Simulation summary

[QSGW] cubic perovskite RbMgF3 in Pm-3m: Eg^dir (QSGW) = 14.56 eV
[QSGW] PbFCl-type calcium hydride chloride: Eg^dir (QSGW) = 7.18 eV
[QSGW] cubic rubidium hexafluoronickelate(IV) in Fm3̄m, no. 225: Eg^dir (QSGW) = 8.13 eV